Computed values

| crystal | symmetry | functional | shear modulus [GPa] | Young's modulus [GPa] |
|---|---|---|---|---|
| Be2SnO4 | R-3 | DFT (r2SCAN) | 60 | 158 |